Computed values

- Ta₅Ru₆Ni (space group #71), (001) slab, 19.1 Å thick: BEEF-vdW (remark: doubtful: it includes the strain energy of another functional's geometry) surface formation energy 2.60 J/m²